Simulation summary

Compound  Symmetry  Method  Remark  Result
Pt3Rh2Nd  Cmmm, no. 65  DFT (PBEsol)  -  net magnetic moment μ 0.5 μ_B/atom
Ag3RhHf2  P4mm, no. 99  DFT (LDA)  doubtful: it includes the strain energy of another functional's geometry  formation energy per atom -0.3 eV/atom
Rb2K2SeSO6  P3m1, no. 156  TASK  -  calculated electronic band gap 5.8 eV
PbSnNi6  Cmmm, no. 65  HISS+SOC  -  calculated electronic band gap 0.0 eV